First-principles data

crystal & space group & case & functional & remark & result \\
\hline
α-cristobalite SiO$_2$(101) with 4.9 Q³ silanols/nm² & - & C atom (in C16H42N4Zr; bonded to 3 H and C; one of 8 alike) of reacted Zr(NEt2)4 (turned into C16H42N4Zr (with H2 from the slab, on O)), surface concentration Γ = 0.61 nm⁻² & HSE06 ΔSCF on r2SCAN+rVV10 geometries & not checked against measurements; other products may be lower & core-level C 1s binding-energy shift (relative to C bonded to 3 H and C in gaseous Zr(NEt2)4) 0.77 eV \\
InGaZnO$_4$ (IGZO) & P2/m, monoclinic & Zn–N complex (ZnGa–NO), Ga and Zn ordered in rows, charge +1, spin 1/2, on the O site with 2 Ga and 2 Zn at a mean 1.99 Å, about Cs symmetry, nucleus: Ga with 3 O at 1.84 Å and 1 N at 1.88 Å, 1.88 Å from the atom with the most spin & DD-PBE0 on HSE06 geometries & this charge is never the stable one; the isotropic part lacks core polarization & ⁶⁹Ga isotropic hyperfine coupling -74.6 MHz; axial hyperfine coupling constant b of ⁶⁹Ga (with A∥ = a + 2b) 2.17 MHz \\